First-principles data

| crystal | case | theory | remark | product desorption energy (total for both gas molecules) [eV] |
|---|---|---|---|---|
| α-cristobalite SiO2(101) surface with 4.9 single silanols/nm² | etch step (*O)SnF3 + HF(g) + H2O(g) → *OH + H2O(g) + SnF4(g) (HF breaking the last Sn-O back bond, with H2O as the proton's relay; once the site has reacted with 2 HF; Sn in place of the reacting Si atom; the site also has a dative bond to *OH), simulation cell of 1.63 nm² | r2SCAN+rVV10 | not checked against measurements; a better way to the gas may need less; other bonds change too | 2.47 |